1. AlN, complex of a S-for-N substitution and a Zr-for-Al substitution, charge 0, spin 1, about C3v symmetry, nucleus: Al with 4 N at 1.83 to 1.91 Å, 3.2 Å from the atom with the most spin, mean of 6 alike: r²SCAN on HSE06 geometries (remark: the isotropic part lacks core polarization) isotropic ²⁷Al HFCC 4.45 MHz, ²⁷Al anisotropic hyperfine constant b (A∥ = a + 2b) -0.54 MHz
2. alpha-Al2O3 (R-3c, #167), Se-for-O substitution, charge +1, spin 1/2, about C2 symmetry, nucleus: Al with 6 O at 1.85 to 2.04 Å, 4.74 Å from the atom with the most spin, mean of 2 alike: HSE06 (remark: this charge is never the stable one; the isotropic part lacks core polarization) isotropic ²⁷Al HFCC 4.78 MHz, ²⁷Al anisotropic hyperfine constant b (A∥ = a + 2b) 1.18 MHz